Simulation summary

HSE06 run on As2In2Sr [P6_3/mmc] finished: N_v*K* for holes (HSE06) = 2.3, smallest principal hole effective mass (HSE06) = 0.04 m₀, HSE06 hole effective mass along the heaviest direction = 0.46 m₀, minimum same-k energy spacing between the topmost valence band and the next near the valence band maximum in HSE06 = 0.91 eV, assured hole Fermi surface complexity factor (HSE06) = 2.3, assured hole density-of-states effective mass (HSE06) = 0.17 m₀
r²SCAN+rVV10 run on Li4MgAl [Immm] finished: D_calc = 1.22 g/cm³, decomposition energy ΔE_d (compound minus competing phases) = 19 meV atom⁻¹, cohesive energy (E_coh) = 2.09 eV/atom, total density of states (TDOS) at E_F = 0.36 per eV per atom
r²SCAN run on As2GdPd3 [C2/m] finished: D_calc = 9.69 g/cm³, decomposition energy ΔE_d (compound minus competing phases) = -9 meV atom⁻¹, cohesive energy (E_coh) = 4.52 eV/atom, total density of states (TDOS) at E_F = 0.43 per eV per atom
HSE06 run on Br6CdPb2 [P-31m] finished: calculated minimum direct energy gap = 3.65 eV
r²SCAN+rVV10 run on BaSrBi3 [Pnna], (210) surface finished: electron work function = 3.2 eV
r²SCAN run on Ni2BeSi [Fm-3m] finished: bulk modulus = 218 GPa
B3LYP run on LuBiO4 [P4/nbm] finished: magnetization M = 0.0 μ_B/atom
r²SCAN run on Sc3Se(001) slab [Cmcm] finished: surface energy γ = 1.2 J/m^2
r²SCAN run on Mn3Ni12Ta(111) slab [Im-3m], slab: large finished: E_ad of H using r²SCAN = -0.77 eV, E_ad of Cl using r²SCAN = -2.06 eV, r2SCAN-calculated ΔΔE_ads(H − Cl) = 1.28 eV
r²SCAN run on Au3Cu [I4/mmm] finished: formation energy = 0.0 eV/atom; vs observed: Au3Cu (phase not stated): formation enthalpy -16.1 kJ/mol, or -0.0417 eV/atom (298 K)
r²SCAN+rVV10 run on AgCNO [P2_1/m] finished: formation energy = -0.3 eV/atom; vs observed: formation enthalpy -88.3 kJ/mol (298.15 K)
r²SCAN run on GeMoZr [Pnma] finished: formation energy of the most stable exchange antisite pair = 1.58 eV